Calculated properties

DFT (r2SCAN) gives CaPd2Pt3 (P6/mmm) an interband ε2 (3 eV) of 11 and an interband ε2 (5 eV) of 4.9.
DFT (r2SCAN) gives rhombohedral Au₉Sn₂Sr (R3̄m) an interband ε2 (0.5 eV) of 120, an interband ε2 (0.75 eV) of 66, an interband ε2 (1 eV) of 42, an interband ε2 (1.25 eV) of 30, an interband ε2 (1.5 eV) of 26 and an interband ε2 (2 eV) of 14.
DFT (r2SCAN) gives monoclinic Ga₅Mg₇ (C2/m) an interband ε2 (0.5 eV) of 202, an interband ε2 (0.75 eV) of 126, an interband ε2 (1 eV) of 93, an interband ε2 (1.25 eV) of 55, an interband ε2 (1.5 eV) of 41 and an interband ε2 (2 eV) of 19.
DFT (r2SCAN) predicts that cubic Mg₂Pr (Fd3̄m) has an interband ε2 (0.5 eV) of 94, an interband ε2 (0.75 eV) of 56, an interband ε2 (1 eV) of 44, an interband ε2 (1.25 eV) of 31, an interband ε2 (1.5 eV) of 19 and an interband ε2 (2 eV) of 12.
DFT (r2SCAN) predicts that orthorhombic CoFe₂Ni₃ (Cmmm) has an interband ε2 (0.5 eV) of 20, an interband ε2 (0.75 eV) of 22, an interband ε2 (1 eV) of 20, an interband ε2 (1.25 eV) of 22, an interband ε2 (1.5 eV) of 26 and an interband ε2 (2 eV) of 30.
DFT (r2SCAN) predicts that RhIn3 (Cmcm) has an interband ε2 (3 eV) of 19 and an interband ε2 (5 eV) of 7.3.
DFT (r2SCAN) predicts that tetragonal Cr₂MoV (P4/mmm) has an interband ε2 (0.5 eV) of 33, an interband ε2 (0.75 eV) of 21, an interband ε2 (1 eV) of 23, an interband ε2 (1.25 eV) of 20, an interband ε2 (1.5 eV) of 22 and an interband ε2 (2 eV) of 35.
DFT (r2SCAN) predicts that orthorhombic AsCaGa (Cmcm) has an interband ε2 (3 eV) of 19 and an interband ε2 (5 eV) of 10.
DFT (r2SCAN) predicts that orthorhombic Hf₃Pd₄Zn₄ (Immm) has an interband ε2 (0.5 eV) of 92, an interband ε2 (0.75 eV) of 61, an interband ε2 (1 eV) of 41, an interband ε2 (1.25 eV) of 31, an interband ε2 (1.5 eV) of 23 and an interband ε2 (2 eV) of 16.
DFT (r2SCAN) gives monoclinic As₃GeHf₆P₂ (C2/m) an interband ε2 (0.5 eV) of 93, an interband ε2 (0.75 eV) of 30, an interband ε2 (1 eV) of 19, an interband ε2 (1.25 eV) of 19, an interband ε2 (1.5 eV) of 18 and an interband ε2 (2 eV) of 14.
DFT (r2SCAN) predicts that tetragonal CMgScZr₂ (P4/mmm) has an interband ε2 (3 eV) of 12 and an interband ε2 (5 eV) of 8.6.
DFT (r2SCAN) gives tetragonal IrTi₂V (P4₂/mmc) an interband ε2 (0.5 eV) of 79, an interband ε2 (0.75 eV) of 61, an interband ε2 (1 eV) of 45, an interband ε2 (1.25 eV) of 42, an interband ε2 (1.5 eV) of 44 and an interband ε2 (2 eV) of 32.
DFT (r2SCAN) gives NbNiPd2 (Pmmn) an interband ε2 (0.5 eV) of 38, an interband ε2 (0.75 eV) of 29, an interband ε2 (1 eV) of 29, an interband ε2 (1.25 eV) of 29, an interband ε2 (1.5 eV) of 35 and an interband ε2 (2 eV) of 36.
DFT (r2SCAN) predicts that Y3AgIn5 (P-62m) has an interband ε2 (3 eV) of 15 and an interband ε2 (5 eV) of 5.8.
DFT (r2SCAN) predicts that Mg2SbS (R-3m) has an interband ε2 (3 eV) of 2.1 and an interband ε2 (5 eV) of 12.
DFT (r2SCAN) gives rhombohedral C₃Ga₂Ta₅ (R3̄m) an interband ε2 (0.5 eV) of 41, an interband ε2 (0.75 eV) of 34, an interband ε2 (1 eV) of 36, an interband ε2 (1.25 eV) of 24, an interband ε2 (1.5 eV) of 26 and an interband ε2 (2 eV) of 28.